First-principles data

r2SCAN meta-GGA predicts that monoclinic ordered Sr₀.₄Ca₀.₆O (space group C2/m, No. 12) has a formation energy per atom of -3.1 eV atom⁻¹.